Computed values

At the r2SCAN level, CSi3Ta3V2 [P63/mcm, no. 193] shows an E_f of -0.70 eV/atom. At the r²SCAN+U level, NiO6V2 [C2/m, no. 12] (remark: the magnetic order is undecided) shows a maximum local magnetic moment of 1.68 Bohr magnetons, a μ_0M of 0.20 T and an energy gain of the FM state over the most stable alternative spin configuration of 0.0 meV per magnetic atom. According to PBEsol, Hf3O12Sc4 [P-1, no. 2] has a ρ of 6.91 g/cm^3 and an energy relative to the most stable decomposition products of 18 meV per atom. According to r²SCAN+rVV10, GeI3In [Pnma, no. 62] has a bulk modulus K of 18 GPa. At the PBEsol level, Cr4N5Zr (001) [I4/m, no. 87] shows a vacuum work function of 3.58 eV. According to vdW-DF-cx, Te3Y [Cmcm, no. 63] has a ρ of 6.71 g/cm^3, an energy relative to the most stable decomposition products of -21 meV per atom and an electronic density of states at the Fermi level N(E_F) of 0.23 per eV per atom. At the r²SCAN+U level, GeHfO32W7Y7 [P1, no. 1] shows a V/N of 12.6 Å3/atom. At the HSE06 level, Ra2ScPaO6 [Fm-3m] shows a calculated bandgap energy of 5.34 eV. At the RPBE level, CoMn [Cmmm, no. 65] (remark: on (010)) shows a DFT-RPBE potential of zero charge (pzc) of -1.16 V and a double-layer capacitance (RPBE) of 20.1 μF/cm². According to r²SCAN+rVV10, BaGa4Se7 [Pc, no. 7] has a magnetization M of 0.00 μB/atom. At the r2SCAN level, a He_i center in Ca2Nb2O7 [P21, no. 4] shows a binding energy of a single interstitial He atom of -0.37 eV, a lattice volume expansion due to a single helium interstitial of 2.7 Å3 and a Δμ_tot of the cell upon incorporation of a single He atom of 0.00 Bohr magnetons. According to r2SCAN, Ca6MnO24ZnZr8 (0001) [R3, no. 146] (on: cation) has a ΔE_ads(H2O) at a metal/metalloid cation site of -0.77 eV, a ΔE_ads(NH3) at a metal/metalloid cation site of -0.93 eV and a relative energy of adsorption ΔE_ad(H2O) − ΔE_ad(NH3) at a surface metal or metalloid ion of 0.16 eV.